We ran SevenNet-l3i5 (machine-learned potential) on Pd₃Fe₅Co₂ (space group P2/m) and found that its B0 is 147 GPa.
We ran PET-OMat-S (machine-learned potential) on SnAgPd₂ (space group P4/mmm) and found that its B0 is 122 GPa.
When Sr4PdCuZn2 (space group P-6m2) (on the lattice of Ba4PdCuZn2) is calculated with r2SCAN+D3(BJ), the B0 is 10 GPa.
When PdLaP (space group P6₃/mmc) is calculated with PET-OMAD-S (machine-learned potential), the B0 is 109 GPa.
When SnGa₃Ni₂Sc₆ (space group I4mm) is calculated with MACE-MPA-0 (machine-learned potential), the B0 is 80 GPa.
When Sc₂MgTe₄ (space group Ama2) is calculated with DFT-r2SCAN, the B0 is 19 GPa.
We ran PET-MAD-S 1.6 (machine-learned potential) on Sc4InGaC2 (space group R-3m) and found that its B0 is 77 GPa.
When Sc₂Mg₂O₅ (space group P6₃/mmc) is calculated with DFT-PBEsol, the B0 is 147 GPa.
When Ca2LiGa3Al4 (space group P-4m2) is calculated with DFT-r2SCAN, the B0 is 58 GPa.
We ran PET-OMAD-S (machine-learned potential) on In₈P₇Sb (space group P4̄m2) (on the lattice of In8As7Sb) and found that its B0 is 38 GPa.
We ran DFT (LDA) on CdCa₂Te₃ (space group Immm) and found that its B0 is 52 GPa.
We ran MACE-MPA-0 (machine-learned potential) on ZnPd₃Lu₂Si₄ (space group P4̄m2) and found that its B0 is 127 GPa.
We ran DFT-PBEsol on NaRhS2 (space group R-3m) and found that its B0 is 72 GPa.
When Ca₂SrTeN₄ (space group Pmn2₁) is calculated with PET-MAD-S 1.6 (machine-learned potential), the B0 is 78 GPa.
When Co₃Fe₂Ge (space group C2/m) is calculated with PET-OMat-S (machine-learned potential), the B0 is 168 GPa.
When Zn₂CaBa (space group R3m) is calculated with PET-MAD-S 1.6 (machine-learned potential), the B0 is 18 GPa.
We ran DFT-r2SCAN on CaH₂F₄ (space group Fddd) and found that its B0 is 63 GPa.
We ran DFT-PBEsol on Ga2Al2SbAs3 (space group P3m1) and found that its B0 is 63 GPa.
We ran DFT-PBEsol on AuCu3-type Sn₃Y and found that its B0 is 65 GPa.
We ran rev-vdW-DF2 on ZrHfSeS₅ (space group Pm) and found that its B0 is 41 GPa.
We ran DFT-HSE06 on CaIn₂O₄ (calcium indate) (space group Fd3̄m) and found that its B0 is 139 GPa.
We ran DFT-PBEsol on MgSc2Fe (space group P4/mmm) and found that its B0 is 68 GPa.
When In₂Mg₃O₆ (space group R3m) is calculated with DFT-PBEsol, the B0 is 129 GPa.
We ran PET-OMat-S (machine-learned potential) on Pd₃CoGeSi₃ (space group Pm) and found that its B0 is 146 GPa.